Simulation summary

Q: What does WC give for hexagonal Co6MoTi (P-6m2, hexagonal)?
A: The calculated VBM–CBM gap is 0.0 eV.